Q: What does DFT-PBE give for BaP2N4 [P-31m, No. 162]?
A: The magnetization M is 0.00 μB per atom.

Task: estimate the DFT-r2SCAN result for the Sc-Ru-Be compound ScRu2Be [Fm-3m, No. 225].
Answer: magnetization M 0.00 μB per atom

Q: What does DFT-r2SCAN give for Lu2Ni3Cu14 [R-3m]?
A: The magnetization M is 0.00 μB per atom.

Task: estimate the DFT-r2SCAN result for La2Mn2O2S3 [I-4m2, No. 119].
Answer: magnetization M 0.00 μB per atom

Q: What does DFT-PBEsol give for antiperovskite Lu3InN?
A: The magnetization M is 0.00 μB per atom.

Task: estimate the DFT-r2SCAN result for the niobium cobalt gallium antimonide Nb2Co2GaSb [R3m, No. 160].
Answer: magnetization M 0.00 μB per atom

Task: estimate the DFT-PBEsol result for the lead bismuth thorium nitride PbBiTh4N4 [P4/mmm, No. 123].
Answer: magnetization M 0.00 μB per atom

Task: estimate the r2SCAN+rVV10 result for CsNaH2Se2 [I4/m, No. 87].
Answer: magnetization M 0.00 μB per atom

Q: What does DFT-r2SCAN give for the barium technetium oxide BaTcO3 [P63/mmc, No. 194]?
A: The magnetization M is 0.00 μB per atom.

Q: What does DFT-r2SCAN give for Ruddlesden–Popper Sr3Ti2O7 [I4/mmm]?
A: The magnetization M is 0.00 μB per atom.

Task: estimate the DFT-r2SCAN result for the scandium nickel hydride Sc2NiH9 [Immm, No. 71].
Answer: magnetization M 0.00 μB per atom

Q: What does DFT-r2SCAN give for the Tm-Ag-Al compound TmAg4Al [Cmc21, No. 36] (remark: 4f moments left out)?
A: The magnetization M is 0.00 μB per atom.